We ran r²SCAN on orthorhombic Be₂AsN₃ (#36) and found that its shear modulus G is 165 GPa and its elastic modulus is 390 GPa.
When cubic perovskite SrTaO3 (Pm-3m) (face: (1 0 0), rich: Sr) is calculated with r²SCAN+rVV10, the E_surf of the energetically preferred (100) termination in the Sr-rich limit is 0.53 J/m2 and the work function of the most stable (100) termination in the Sr-rich limit is 1.86 eV.
When the (10-11) surface of Be12CON6 (R-3) is calculated with r²SCAN, the surface energy γ is 1.18 J/m2.
We ran r²SCAN on cubic lead ruthenium oxide (Pb₃Ru₃O₁₀) (#195) and found that its total magnetic moment per atom is 0.03 μB/atom.